Computed values

We ran r²SCAN on W₅MnC₆ (space group P6̄2m, hexagonal) and found that its density is 14.38 g/cm³, its energy above competing phases is 116 meV/atom, its cohesive energy is 7.44 eV/atom and its states at Fermi level is 0.18 per eV per atom.

When the SrSnAs₂(211) surface (space group I4/mcm, tetragonal) is calculated with r2SCAN+rVV10, the surface energy is 0.69 J/m².

When the (0001) surface of Ti6C5F (space group P-3m1) is calculated with r²SCAN (remark: perhaps lowered by a distortion), the surface energy is 0.13 J/m².

When Mo5N8 (space group Cmcm) is calculated with PBEsol, the energy of formation is -0.33 eV per atom.

We ran r²SCAN on the Ta₂AlC MAX phase(0001) surface (space group P6₃/mmc, hexagonal) and found that its adsorption energy of whole H2O in r2SCAN is -0.86 eV.

We ran r2SCAN+rVV10 on BaRh₂Sb₂ (space group Pnma, orthorhombic) and found that its volume is 24.5 Å³ per atom.

When NiCu₂In₄Sn₂ (space group P3̄m1, trigonal) is calculated with PBEsol, the energy of formation is -0.09 eV per atom.

When Zn₄PS₂Br (space group I4̄2m, tetragonal) is calculated with HSE06, the energy of formation is -0.76 eV per atom.